Calculated properties

Calculations on MgC₂ (#136) (-0.5% biaxial strain in the (001) plane) with DFT-r2SCAN yield a lowest optical phonon at the zone centre (negative if imaginary) of -112.5 cm⁻¹, a mean electronic relative permittivity of 3.921, a long-wavelength refractive index (mean over directions) of 1.980 and a birefringence (extraordinary less ordinary index) of -0.158.
Calculations on IrCuAl₂ (#225) with DFT-PBEsol yield a lowest optical phonon at the zone centre (negative if imaginary) of 119.6 cm⁻¹, an electron-phonon coupling constant λ of 0.647 and an electrons' mean free path at 300 K of 8.909 nm.
With DFT-HSE06, we obtain for Ta₂Nb₂CN (#156) a lowest optical phonon at the zone centre (negative if imaginary) of 75.85 cm⁻¹.
Calculations on tetragonal SrRuO₃ (#140) (-0.5% biaxial strain in the (110) plane) with PET-OMat-S (machine-learned potential) yield a lowest optical phonon at the zone centre (negative if imaginary) of -83.07 cm⁻¹.
Calculations on Kr (#194) (at 3 GPa) with rVV10 yield a lowest optical phonon at the zone centre (negative if imaginary) of 47.64 cm⁻¹.
Calculations on CdZn₃Se₃Te (#160) with DFT-r2SCAN yield a lowest optical phonon at the zone centre (negative if imaginary) of 31.25 cm⁻¹.
With MACE-MPA-0+D3(BJ) (machine-learned potential), we obtain for InGa₅Sb₆ (#156) a lowest optical phonon at the zone centre (negative if imaginary) of 26.43 cm⁻¹.
Calculations on GaAl₂P₂As (#156) (at 2 GPa) with DFT-r2SCAN yield a lowest optical phonon at the zone centre (negative if imaginary) of 72.27 cm⁻¹, a mean lattice thermal conductivity at 300 K of 50.26 W/(m K), a lattice thermal conductivity across the c axis at 300 K of 56.15 W/(m K), a lattice thermal conductivity along the c axis at 300 K of 38.49 W/(m K) and a mean lattice thermal conductivity at 300 K with a single isotope of each element of 51.11 W/(m K).
Calculations on Ga₂S₂Te (#109) (+1.5% biaxial strain in the (110) plane, other dimensions held) with DFT-r2SCAN yield a lowest optical phonon at the zone centre (negative if imaginary) of 50.22 cm⁻¹, a mean electronic relative permittivity of 5.678 and a long-wavelength refractive index (mean over directions) of 2.383.
With DFT-r2SCAN, we obtain for NaTl₃Br₄ (#65) (+3% uniaxial strain along [010], other dimensions held) a lowest optical phonon at the zone centre (negative if imaginary) of 17.35 cm⁻¹, a mean electronic relative permittivity of 4.012 and a long-wavelength refractive index (mean over directions) of 2.003.
Calculations on VFeCoZn (#216) with DFT-r2SCAN yield a lowest optical phonon at the zone centre (negative if imaginary) of 236.8 cm⁻¹.
With PET-OMAD-S (machine-learned potential), we obtain for NiAl3 (C2/m) (+2% uniaxial strain along [100]) a lowest optical phonon at the zone centre (negative if imaginary) of 78.40 cm⁻¹.
Calculations on chalcopyrite AgGaTe₂ (+3% biaxial strain in the (110) plane, other dimensions held) with DFT-HSE06 yield a lowest optical phonon at the zone centre (negative if imaginary) of 35.71 cm⁻¹.
Calculations on WInO4 (Cmmm) (+2% biaxial strain in the (001) plane) with DFT-HSE06 yield a lowest optical phonon at the zone centre (negative if imaginary) of 104.7 cm⁻¹.
With EAM (force field), we obtain for CaF2-type PtAl₂ a lowest optical phonon at the zone centre (negative if imaginary) of 214.8 cm⁻¹.
Calculations on MgZn₃Se₂Te₂ (#156) (at 8 GPa) with DFT-HSE06 yield a lowest optical phonon at the zone centre (negative if imaginary) of 12.99 cm⁻¹.
With DFT-r2SCAN, we obtain for CaOs₂Al₃ (#123) a lowest optical phonon at the zone centre (negative if imaginary) of 81.84 cm⁻¹.
With DFT-r2SCAN, we obtain for MnBeZn₂O₄ (#121) a lowest optical phonon at the zone centre (negative if imaginary) of 144.8 cm⁻¹.
Calculations on Hg₂SeTe (#160) with r2SCAN+rVV10 yield a lowest optical phonon at the zone centre (negative if imaginary) of -49.02 cm⁻¹.
Calculations on Ni₃O₈ (#148) with DFT-r2SCAN (remark: not the ground state) yield a lowest optical phonon at the zone centre (negative if imaginary) of 177.3 cm⁻¹.
Calculations on Ti2ZrVGe2 (P-4m2) with PET-OMat-S (machine-learned potential) yield a lowest optical phonon at the zone centre (negative if imaginary) of 105.7 cm⁻¹.
With PET-OMAD-S (machine-learned potential), we obtain for CsKPdH2 (I4mm) a lowest optical phonon at the zone centre (negative if imaginary) of 26.72 cm⁻¹.
Calculations on Hf₃Rh (#225) with PET-OMat-S (machine-learned potential) yield a lowest optical phonon at the zone centre (negative if imaginary) of 106.1 cm⁻¹.
Calculations on Cu₂ZrP₂ (#164) (on the lattice of Cu2ZrAs2) with DFT-HSE06 yield a lowest optical phonon at the zone centre (negative if imaginary) of 88.30 cm⁻¹.
Calculations on Cs₂MoCl₅ (#123) with DFT-PBEsol (remark: not the ground state) yield a lowest optical phonon at the zone centre (negative if imaginary) of -67.11 cm⁻¹.
Calculations on RbKPdBr4 (Pmmm) (at 3 GPa) with PET-MAD-S 1.6 (machine-learned potential) yield a lowest optical phonon at the zone centre (negative if imaginary) of 70.52 cm⁻¹.
Calculations on Hf₂SnS₆ (#164) (at 1.5 GPa) with r2SCAN+D3(BJ) yield a lowest optical phonon at the zone centre (negative if imaginary) of 24.64 cm⁻¹.
Calculations on HfNb₂Mo₃ (#65) (on the lattice of TiNb2Mo3) with MACE-MPA-0 (machine-learned potential) yield a lowest optical phonon at the zone centre (negative if imaginary) of 114.8 cm⁻¹.
With DFT-r2SCAN, we obtain for Mo2Si (I4/mcm) (+3.6% shear strain between [100] and [001]) a lowest optical phonon at the zone centre (negative if imaginary) of 140.3 cm⁻¹.
With DFT-HSE06, we obtain for Be3Hg2ZnS6 (P3m1) a lowest optical phonon at the zone centre (negative if imaginary) of 19.27 cm⁻¹.
With DFT-PBEsol, we obtain for BGa3P3Sb (P3m1) a lowest optical phonon at the zone centre (negative if imaginary) of 42.69 cm⁻¹.
Calculations on W₄Ti₃ (#160) with DFT-PBEsol yield a lowest optical phonon at the zone centre (negative if imaginary) of 112.5 cm⁻¹, a resistivity from phonons at 300 K (in the basal plane) of 29.31 μΩ cm, a resistivity from phonons at 300 K (along c) of 30.37 μΩ cm, an electron-phonon coupling constant λ of 0.562 and an electrons' mean free path at 300 K of 3.772 nm.